Computed values

LDA run on CoPtAl (F-43m) finished: density of states within about 0.2 eV of the Fermi level = 1.283 states/eV per atom, mean Fermi velocity = 2.261 10⁵ m/s, spin polarisation near the Fermi level = -68.47 %, largest spin moment on one atom = 1.528 μB